## phosphorus substituted for silicon at the (101) twin boundary in C54-structured TiSi2, substituted atom: Si, distance to boundary plane: 2.1 Å, area per solute: 0.80 nm², axis convention: a < b < c
r²SCAN results
remark: not checked against measurements
energy change on moving the solute from a substitutional site in bulk TiSi2 to the segregation site: 0.14 eV

## C54 TiSi2(001)/TiN(111) (Ti-terminated) coincidence interface with Mn at a substitutional Si site, one solute atom per 1.38 nm², matched at 7:19 surface cells, rotated by 4.2°, TiN strained by -3.1% and -3.6%, with a the shortest axis and c the longest
RPBE results
remark: not checked against measurements; an idealized interface, with no sites tried inside the TiN; may depend strongly on the coverage; the host has moments that may be an artifact; the interface was relaxed in a higher electronic state; the solute relaxes over 1 Å off that site
solute segregation energy to the energetically preferred site from a substitutional site in bulk TiSi2 (negative if bound): -1.55 eV

## Si-site Mo at the coherently matched interface of TiSi2(001) (C54 structure) with SiO2(0001) (α-quartz, O termination), replacing Si 1.3 Å from the interface plane, one solute atom every 0.59 nm², surface cells coinciding 1:1, rotation angle 0.1°, SiO2 strained -2.9%/-3.4%, a-shortest, c-longest axis setting
r²SCAN results
remark: not checked against measurements; an idealized interface, with no sites tried inside the SiO2; may not be fully relaxed
energy change on moving the solute from a substitutional site in bulk TiSi2 to the segregation site: -1.41 eV

## substitutional Ru_Ti at the coincidence-site interface of C54-structure TiSi2(001) with a graphene bilayer, substituting for Ti 1.7 Å from the interface plane, one solute atom per 0.59 nm², matched at 1:4 surface cells, rotated by 0.1°, graphene strained by -2.8% and -3.4%, with a the shortest axis and c the longest
r²SCAN+rVV10 results
remark: not checked against measurements; an idealized interface, with no sites tried inside the graphene; the solute relaxes over 1 Å off that site
energy change on moving the solute from a substitutional site in bulk TiSi2 to the segregation site: 0.22 eV

## Ti→Ru substitution at the coincident-site-lattice interface of C54 TiSi2(001) and body-centered cubic Ta(110), substituting on the most open Ti site, one solute atom per 1.18 nm², matched at 6:15 surface cells, rotated by 10.7°, Ta strained by 1.6% and 0.2%, with a the shortest axis and c the longest
r²SCAN results
remark: not checked against measurements; an idealized interface, with no sites tried inside the Ta
energy change on moving the solute from a substitutional site in bulk TiSi2 to the segregation site: -0.51 eV